{"formula": "pair of neutral F and Os atoms in vacuum", "case": "b = 0 trajectory on the lowest electronic state found, as a function of relative translational energy", "xc": "scalar-relativistic PBE0", "remark": "not checked against measurements", "distance of closest approach (at 300 eV) [Å]": 0.698, "distance of closest approach (at 1000 eV) [Å]": 0.500, "distance of closest approach (at 3000 eV) [Å]": 0.3413}
{"formula": "pair of neutral Be and Re atoms in vacuum", "case": "b = 0 trajectory on the lowest electronic state found, as a function of relative translational energy", "xc": "scalar-relativistic PBE0", "remark": "not checked against measurements; lacks spin-orbit coupling, which matters here", "distance of closest approach (at 1 eV) [Å]": 1.655, "distance of closest approach (at 3 eV) [Å]": 1.511, "distance of closest approach (at 10 eV) [Å]": 1.280, "distance of closest approach (at 30 eV) [Å]": 1.042, "distance of closest approach (at 100 eV) [Å]": 0.792}
{"formula": "an isolated pair of neutral Cl and Co atoms", "case": "lowest electronic state found, head-on collision, by centre-of-mass energy", "xc": "scalar-relativistic Hartree-Fock", "remark": "not checked against measurements", "distance of closest approach (at 1 eV) [Å]": 1.688, "distance of closest approach (at 3 eV) [Å]": 1.614, "distance of closest approach (at 10 eV) [Å]": 1.436, "distance of closest approach (at 30 eV) [Å]": 1.189, "distance of closest approach (at 100 eV) [Å]": 0.897, "distance of closest approach (at 300 eV) [Å]": 0.690}
{"formula": "pair of neutral H and Rh atoms in vacuum", "case": "b = 0 trajectory on the lowest electronic state found, as a function of relative translational energy", "xc": "scalar-relativistic CCSD(T)", "remark": "not checked against measurements", "distance of closest approach (at 1 eV) [Å]": 1.074, "distance of closest approach (at 3 eV) [Å]": 1.008, "distance of closest approach (at 10 eV) [Å]": 0.873, "distance of closest approach (at 30 eV) [Å]": 0.704, "distance of closest approach (at 100 eV) [Å]": 0.509, "distance of closest approach (at 300 eV) [Å]": 0.3435}